DFT results

LAK on r2SCAN geometries predicts that GaN:Zn (P63mc, [Zn] = 1.2×10²¹ cm⁻³, 2.78% of Ga sites) (periodic neutral impurities, r2SCAN lattice of the undoped host, spin-orbit coupling neglected) (remark: the same calculation in HSE06 missed its lab check) has a rise of the absorption edge of 0.139 eV.
TASK on r2SCAN geometries gives InGaZnO4 (R3m) with Hf on 11.1% of the Zn sites (1.4×10²¹ cm⁻³) (crystal with Ga and Zn in separate layers, periodic array of neutral dopants, at the undoped r2SCAN lattice, no spin-orbit coupling) (remark: the same calculation in HSE06 missed its lab check) a rise of the absorption edge (undoped host with as many electrons in rigid bands) of 1.798 eV, an optical effective mass (undoped host with as many electrons in rigid bands) of 0.639 m_e and a unscreened plasma energy (undoped host with as many electrons in rigid bands) of 2.43 eV.
LAK on r2SCAN geometries gives heavily doped InAs (F-43m) with 3.12% substitution of In by Ge ([Ge] = 5.6×10²⁰ cm⁻³) (periodic doping, neutral charge state, lattice vectors held at pristine r2SCAN+rVV10 values, SOC off) (remark: the same calculation in HSE06 missed its lab check) a rise of the absorption edge (undoped host with as many electrons in rigid bands) of 1.291 eV, an optical effective mass (undoped host with as many electrons in rigid bands) of 0.251 m_e and a unscreened plasma energy (undoped host with as many electrons in rigid bands) of 1.75 eV.
DFT (r2SCAN) predicts that InGaZnO4:W (R3m, 11.1% substitution on the Zn site, [W] = 1.4×10²¹ cm⁻³) (non-SOC calculation, crystal with distinct Ga and Zn layers, ordered array of charge-neutral dopants, local symmetry Cs, undoped lattice constants from r2SCAN) (remark: the same calculation in HSE06 missed its lab check) has a rise of the absorption edge (undoped host with as many electrons in rigid bands) of 1.882 eV, an optical effective mass (undoped host with as many electrons in rigid bands) of 0.639 m_e and a unscreened plasma energy (undoped host with as many electrons in rigid bands) of 2.42 eV.
HSE06 on r2SCAN geometries gives GaAs (space group F-43m) doped with Zn to 1.4×10²¹ cm⁻³ (6.25% substitution of Ga) (periodic neutral impurities, r2SCAN lattice of the undoped host, spin-orbit coupling neglected) (remark: this method missed its lab check) a rise of the absorption edge (undoped host with as many holes in rigid bands) of 0.652 eV, an optical effective mass (undoped host with as many holes in rigid bands) of 0.428 m_e and a unscreened plasma energy (undoped host with as many holes in rigid bands) of 2.10 eV.
TASK on r2SCAN geometries predicts that GaAs (F-43m) with Si on 3.7% of the As sites (8.1×10²⁰ cm⁻³) (periodic array of neutral dopants, at the undoped r2SCAN lattice, no spin-orbit coupling) (remark: the same calculation in HSE06 missed its lab check) has a rise of the absorption edge of 0.414 eV, an optical effective mass of the holes of 0.403 m_e and a unscreened plasma energy of 1.67 eV.
LAK on r2SCAN geometries gives heavily doped InP (F-43m) with 1.56% substitution of In by Sn ([Sn] = 3.1×10²⁰ cm⁻³) (periodic doping, neutral charge state, lattice vectors held at pristine r2SCAN+rVV10 values, SOC off) (remark: the same calculation in HSE06 missed its lab check) a rise of the absorption edge (undoped host with as many electrons in rigid bands) of 0.810 eV, an optical effective mass (undoped host with as many electrons in rigid bands) of 0.280 m_e and a unscreened plasma energy (undoped host with as many electrons in rigid bands) of 1.23 eV.
LAK on r2SCAN geometries predicts that monoclinic β-Ga2O3 (C2/m) with 4.17% of the Ga atoms replaced by Nb (1.6×10²¹ cm⁻³) (periodic neutral impurity centers of C1h symmetry, 6 O in the first coordination shell, pristine r2SCAN lattice vectors, non-SOC calculation) (remark: the same calculation in HSE06 missed its lab check; dopant states pin the Fermi level, so the carrier count is an estimate) has a rise of the absorption edge (undoped host with as many electrons in rigid bands) of 0.633 eV, an optical effective mass (undoped host with as many electrons in rigid bands) of 0.362 m_e and a unscreened plasma energy (undoped host with as many electrons in rigid bands) of 1.23 eV.
TASK on r2SCAN geometries gives InGaZnO4:Ge (R3m, 11.1% substitution on the Zn site, [Ge] = 1.4×10²¹ cm⁻³) (crystal with separate Ga and Zn layers, neutral dopants in a periodic supercell, undoped r2SCAN lattice parameters, without SOC) (remark: the same calculation in HSE06 missed its lab check) a rise of the absorption edge (undoped host with as many electrons in rigid bands) of 1.798 eV, an optical effective mass (undoped host with as many electrons in rigid bands) of 0.639 m_e and a unscreened plasma energy (undoped host with as many electrons in rigid bands) of 2.43 eV.
TASK on r2SCAN geometries gives GaN:Si (P63mc, [Si] = 2.7×10²¹ cm⁻³, 6.25% of Ga sites) (periodic neutral impurities, r2SCAN lattice of the undoped host, spin-orbit coupling neglected) (remark: the same calculation in HSE06 missed its lab check) a rise of the absorption edge (undoped host with as many electrons in rigid bands) of 2.227 eV, an optical effective mass (undoped host with as many electrons in rigid bands) of 0.603 m_e and a unscreened plasma energy (undoped host with as many electrons in rigid bands) of 2.51 eV.
LAK on r2SCAN geometries predicts that Ge-substituted GaN (P63mc, Ga-site dopant fraction 1.39%, dopant density 6.1×10²⁰ cm⁻³) (periodic neutral impurities, r2SCAN lattice of the undoped host, spin-orbit coupling neglected) (remark: the same calculation in HSE06 missed its lab check) has a rise of the absorption edge (undoped host with as many electrons in rigid bands) of 1.049 eV, an optical effective mass (undoped host with as many electrons in rigid bands) of 0.373 m_e and a unscreened plasma energy (undoped host with as many electrons in rigid bands) of 1.50 eV.
DFT (r2SCAN) predicts that heavily doped InAs (F-43m) with 1.56% substitution of As by Ge ([Ge] = 2.8×10²⁰ cm⁻³) (periodic doping, neutral charge state, lattice vectors held at pristine r2SCAN+rVV10 values, SOC off) (remark: the same calculation in HSE06 missed its lab check) has a rise of the absorption edge of 0.207 eV, an optical effective mass of the holes of 0.492 m_e and a unscreened plasma energy of 0.882 eV.
LAK on r2SCAN geometries predicts that GaN:Se (P63mc, [Se] = 1.2×10²¹ cm⁻³, 2.78% of N sites) (periodic neutral impurities, r2SCAN lattice of the undoped host, spin-orbit coupling neglected) (remark: the same calculation in HSE06 missed its lab check) has a rise of the absorption edge (undoped host with as many electrons in rigid bands) of 1.488 eV, an optical effective mass (undoped host with as many electrons in rigid bands) of 0.460 m_e and a unscreened plasma energy (undoped host with as many electrons in rigid bands) of 1.91 eV.
DFT (r2SCAN) predicts that ZnO (P63mc) with Si on 6.25% of the Zn sites (2.6×10²¹ cm⁻³) (periodic array of neutral dopants, at the undoped r2SCAN lattice, no spin-orbit coupling) (remark: the same calculation in HSE06 missed its lab check) has a rise of the absorption edge (undoped host with as many electrons in rigid bands) of 2.746 eV, an optical effective mass (undoped host with as many electrons in rigid bands) of 0.706 m_e and a unscreened plasma energy (undoped host with as many electrons in rigid bands) of 3.22 eV.
DFT (r2SCAN) gives ZnO (P63mc) with H on 6.25% of the O sites (2.6×10²¹ cm⁻³) (periodic array of neutral dopants, at the undoped r2SCAN lattice, site symmetry 3m, no spin-orbit coupling) (remark: the same calculation in HSE06 missed its lab check; another form is close in energy, and other methods may prefer it) a rise of the absorption edge (undoped host with as many electrons in rigid bands) of 1.998 eV, an optical effective mass (undoped host with as many electrons in rigid bands) of 0.584 m_e and a unscreened plasma energy (undoped host with as many electrons in rigid bands) of 2.50 eV.
HSE06 on r2SCAN geometries predicts that GaN:Ge (P63mc, [Ge] = 2.7×10²¹ cm⁻³, 6.25% of Ga sites) (periodic neutral impurities, r2SCAN lattice of the undoped host, spin-orbit coupling neglected) (remark: this method missed its lab check) has a rise of the absorption edge (undoped host with as many electrons in rigid bands) of 2.235 eV, an optical effective mass (undoped host with as many electrons in rigid bands) of 0.613 m_e and a unscreened plasma energy (undoped host with as many electrons in rigid bands) of 2.49 eV.
LAK on r2SCAN geometries predicts that monoclinic β-Ga2O3 (C2/m) with 2.78% of the O atoms replaced by F (1.6×10²¹ cm⁻³) (ordered array of neutral impurities, 3 nearest-neighbor Ga of which 1 tetrahedral, pure host's r2SCAN lattice, local symmetry Cs, spin-orbit coupling neglected) (remark: the same calculation in HSE06 missed its lab check; another form is close in energy, and other methods may prefer it) has a rise of the absorption edge (undoped host with as many electrons in rigid bands) of 1.350 eV, an optical effective mass (undoped host with as many electrons in rigid bands) of 0.483 m_e and a unscreened plasma energy (undoped host with as many electrons in rigid bands) of 2.13 eV.
LAK on r2SCAN geometries gives GaN:Be (P63mc, [Be] = 1.2×10²¹ cm⁻³, 2.78% of Ga sites) (periodic neutral impurities, r2SCAN lattice of the undoped host, spin-orbit coupling neglected) (remark: the same calculation in HSE06 missed its lab check) a rise of the absorption edge of 0.269 eV, an optical effective mass of the holes of 1.49 m_e and a unscreened plasma energy of 1.06 eV.
DFT (r2SCAN) gives heavily doped InP (F-43m) with 3.7% substitution of P by Se ([Se] = 7.3×10²⁰ cm⁻³) (periodic doping, neutral charge state, lattice vectors held at pristine r2SCAN+rVV10 values, SOC off) (remark: the same calculation in HSE06 missed its lab check) a rise of the absorption edge (undoped host with as many electrons in rigid bands) of 1.036 eV, an optical effective mass (undoped host with as many electrons in rigid bands) of 0.276 m_e and a unscreened plasma energy (undoped host with as many electrons in rigid bands) of 1.90 eV.
LAK on r2SCAN geometries gives heavily doped InP (F-43m) with 1.56% substitution of P by S ([S] = 3.1×10²⁰ cm⁻³) (periodic doping, neutral charge state, lattice vectors held at pristine r2SCAN+rVV10 values, SOC off) (remark: the same calculation in HSE06 missed its lab check) a rise of the absorption edge (undoped host with as many electrons in rigid bands) of 0.810 eV, an optical effective mass (undoped host with as many electrons in rigid bands) of 0.280 m_e and a unscreened plasma energy (undoped host with as many electrons in rigid bands) of 1.23 eV.
DFT (r2SCAN) gives heavily doped GaAs (F-43m) with 3.12% substitution of As by S ([S] = 6.9×10²⁰ cm⁻³) (periodic neutral impurities, r2SCAN lattice of the undoped host, spin-orbit coupling neglected) (remark: the same calculation in HSE06 missed its lab check; the sampled k-points may miss some valleys) a rise of the absorption edge (undoped host with as many electrons in jellium) of 0.791 eV, an optical effective mass (undoped host with as many electrons in jellium) of 0.198 m_e and a unscreened plasma energy (undoped host with as many electrons in jellium) of 2.19 eV.
TASK on r2SCAN geometries predicts that InGaZnO4:Zr (R3m, 11.1% substitution on the In site, [Zr] = 1.4×10²¹ cm⁻³) (crystal with separate Ga and Zn layers, neutral dopants in a periodic supercell, undoped r2SCAN lattice parameters, without SOC) (remark: the same calculation in HSE06 missed its lab check) has a rise of the absorption edge (undoped host with as many electrons in rigid bands) of 1.265 eV, an optical effective mass (undoped host with as many electrons in rigid bands) of 0.476 m_e and a unscreened plasma energy (undoped host with as many electrons in rigid bands) of 1.99 eV.
DFT (r2SCAN) predicts that GaAs (F-43m) with Ge on 1.56% of the Ga sites (3.4×10²⁰ cm⁻³) (periodic array of neutral dopants, at the undoped r2SCAN lattice, no spin-orbit coupling) (remark: the same calculation in HSE06 missed its lab check; the sampled k-points may miss some valleys) has a rise of the absorption edge (undoped host with as many electrons in jellium) of 0.663 eV, an optical effective mass (undoped host with as many electrons in jellium) of 0.176 m_e and a unscreened plasma energy (undoped host with as many electrons in jellium) of 1.64 eV.
TASK on r2SCAN geometries predicts that In2O3 (Ia-3) with Hf on 3.12% of the In sites (9.5×10²⁰ cm⁻³) (periodic array of neutral dopants, site beside 6 O, at the undoped r2SCAN lattice, site symmetry 2, no spin-orbit coupling) (remark: the same calculation in HSE06 missed its lab check; another form is close in energy, and other methods may prefer it) has a rise of the absorption edge (undoped host with as many electrons in rigid bands) of 1.128 eV, an optical effective mass (undoped host with as many electrons in rigid bands) of 0.397 m_e and a unscreened plasma energy (undoped host with as many electrons in rigid bands) of 1.82 eV.